DFT results

AbBcA BaCcB → AbBcA CbAaC slide of an α-In$_2$Se$_3$-type In$_2$Te$_3$ bilayer, upper layer fourfold side up, lower fourfold side down, stacking written from the bottom layer up, anion sites capitalized by rev-vdW-DF2 (remark: not checked against measurements; a layer's own planes slip at some shifts, so it may keep its form only by symmetry) => lattice constant (fixed at the lone layer's) 4.347 Å, change in the electrostatic potential step (vacuum above minus below) -129.6 mV, switchable 2D polarization (half the magnitude of the change in the vertical dipole per area) 0.574 pC/m
bare amorphous Al2O3, surface Al atom (bonded to 5 O; 3.0 Å below the adsorbate-free surface's top heavy atom) beside reacted ZnEt2 (split into C2H5Zn (on O) and C2H5 (on Al)), coverage 0.90 per nm² by r2SCAN on r2SCAN+rVV10 geometries (remark: one small patch, and a learned potential made the glass; other products may be lower) => Bader charge of Al (ground state) 2.50 e, Bader charge of Al (with the core hole, counting its charge) 2.92 e
Nb(cyclo[CCHCHCHCH]) adsorbed on Si-terminated NbSi2(10-12) precovered with 15.6 Si per nm², A = 1.53 nm² by RPBE//rev-vdW-DF2 (remark: the same calculation in rev-vdW-DF2 missed its lab check on clean surfaces; the surface itself rearranges; the layer rearranges into a lower form than its reference; the layer has a lower arrangement that the search missed; the layer is metastable) => formation energy (against Nb(s), CH4(g) and H2(g)) 5.05 eV
(101) surface of α-cristobalite SiO$_2$ with a single-silanol density of 4.9 nm⁻², surface O atom (bonded to Si, and to Zr of the adsorbate; 0.4 Å below the adsorbate-free surface's top heavy atom) beside the adsorbed product of the step O-Zr(NMe2)3* + O3 → O-Zr(NMe2)2(NMeCH2-OOOH)* (earlier: Zr(NMe2)4 binds at O-H and loses NMe2 as HNMe2), adsorbed at a surface density of 0.61 × 10¹⁴ per cm² by r2SCAN ΔSCF on r2SCAN+rVV10 geometries (remark: its lab check passed, but had no case like this; the product may have lower forms) => core-level O 1s binding energy (from the vacuum level of the adsorbate-free surface, calibrated to one measured line) 536.35 eV, core-level O 1s binding-energy shift (relative to the substrate's own line) -1.62 eV, initial-state part of the O 1s shift (relative to the substrate's own line) -0.87 eV, final-state (screening) part of the O 1s shift (relative to the substrate's own line) -0.75 eV
aqueous cleavage of the Si-O bond of Si(OH)3-OGe(OH)3 (a cluster model of SiGe's oxide) by HF with H3PO4, with 3 extra waters treated explicitly, 1 mol L⁻¹ preassembled etchant, via an associative path other than the lowest path identified by ωB97M-V/C-PCM//B3LYP-D4 (remark: this method missed its lab check) => Gibbs energy barrier at 25 °C (largest rise from the reactants or any minimum reached first) 82.4 kJ/mol
S on Si's site near the interface of pseudomorphic Si0.75Ge0.25 on Si(001), Si side of interface 1, 2.1 Å in, site bound to 4 Si by HSE06 hybrid DFT (remark: one site in one model; this method missed its lab check) => transition level above valence band of Si (+1/0) 0.95 eV, transition level below conduction band of Si (+1/0) 0.17 eV
an As vacancy with added F near the interface of Al2O3 on As-terminated In0.5Ga0.5As(001), 1.1 Å into the In0.5Ga0.5As from interface 1, the upper As-terminated (001) face of In0.5Ga0.5As against Al2O3 by r2SCAN meta-GGA (remark: one site in one model; shallow levels aren't counted) => stable charge across the gap of In0.5Ga0.5As 2 e
amorphous In-Ga mixed oxide with a molar In-to-Ga ratio of 1:2, hydroxyl's O at interstitial H (charge +1) by LAK with a full core hole on r2SCAN geometries (remark: such values missed their lab check; a learned potential made the glass; some sites aren't minima in HSE06; some sites include a lasting rearrangement of the glass) => centroid of the O K-edge absorption (over 528 to 548 eV, with 1 eV broadening, calibrated to ZnO's measured peak, mean over the 7 sites where it's bonded to 2 Ga) 539.67 eV, centroid of the O K-edge absorption (over 528 to 548 eV, with 1 eV broadening, calibrated to ZnO's measured peak, mean over the 7 sites where it's bonded to 2 In and 1 Ga) 539.57 eV, centroid of the O K-edge absorption (over 528 to 548 eV, with 1 eV broadening, calibrated to ZnO's measured peak, mean over the 10 sites where it's bonded to 1 In and 1 Ga) 539.44 eV, centroid of the O K-edge absorption (over 528 to 548 eV, with 1 eV broadening, calibrated to ZnO's measured peak, mean over the 4 sites where it's bonded to 1 In and 2 Ga) 539.73 eV, shift of the onset of the O K-edge absorption (relative to the same atom without the defect, mean over 32 sites) 1.82 eV, shift of the onset of the O K-edge absorption (relative to the same atom without the defect, lowest of 32 sites) 0.70 eV
Mo$_5$Si$_3$ (I4/mcm), W$_5$Si$_3$-type, uniaxial tension along [001], other stress components relaxed by RPBE (remark: the same calculation in r2SCAN missed its lab check; in r2SCAN an instability sets in before the peak) => ideal tensile strength (first peak of the true stress) 27.4 GPa
reaction Al(CH3CH(CH2)CH3)(Cp)* → Al(CH3CH(CH2)CH3)* + (Cp)* on Al/Cu-terminated η2-CuAl(001) (axes b < c < a) by optB88-vdW//rev-vdW-DF2 (remark: this method puts whole depositions too far uphill) => reaction energy (each species adsorbed separately) -0.48 eV
an extra N atom in amorphous W64B20N16, in one cell, at the highest saddle of the easiest endless path, with nearby atoms B 1.47, B 1.48, W 2.13, W 2.14, W 2.31 Å away by r2SCAN meta-GGA (remark: a learned potential made the glass; no mode is imaginary here, as the unstable one also moves the host) => vibrational frequency of N in the fixed host (lowest of three modes) 249 cm⁻¹, vibrational frequency of N in the fixed host (middle of three modes) 545 cm⁻¹, vibrational frequency of N in the fixed host (highest of three modes) 842 cm⁻¹
gaseous Mn(iPr-amd)2, name: bis(N,N'-diisopropylacetamidinato)manganese by ωB97M-V without VV10//ωB97X-D3(BJ) => dipole moment 0.09 D